Computed values

compound	space group	system	method	remark	result
orthorhombic LaInO3	Pnma	interstitial Ca	r2SCAN	with one In atom pushed out of its site	voltage for one added Ca atom -1.38 V; volume that one added Ca atom takes up 33.3 Å³
Mn2Fe(CN)6	P-31m	Ca in an interstitial position	r2SCAN	with one Mn atom pushed out of its site	voltage for one added Ca atom 0.57 V; volume that one added Ca atom takes up 19.4 Å³
ScAl3N4	Cm	Ca in an interstitial position	r2SCAN	-	voltage for one added Ca atom -2.80 V; volume that one added Ca atom takes up 27.1 Å³; change of the cell's net moment with one Ca atom added 2 μB